- HfTi2Au9 in P-3m1: optB88-vdW (remark: doubtful: it includes the strain energy of another functional's geometry) formation energy referenced to the Pm3̄m phases of TiAu₃ and HfAu₃ -4.111 meV atom⁻¹